DFT results

r2SCAN meta-GGA predicts that a substitutional Ti impurity at the Hf site in Co2HfSi2 (I4/mmm) (1 in 5) has a unit-cell edge length a of 3.685 Å, a unit-cell parameter c of 9.555 Å, an avg. dopant–NN distance (16 neighbors) of 2.929 Å and a per-atom volume change ΔV/V_0 of -0.728 %.

r2SCAN meta-GGA gives Te substituting for Ge in diamond-cubic Ge (Fd-3m) (1 in 32) a unit-cell edge length a of 5.737 Å, an avg. dopant–NN distance (4 neighbors) of 2.760 Å and a per-atom volume change ΔV/V_0 of 3.322 %.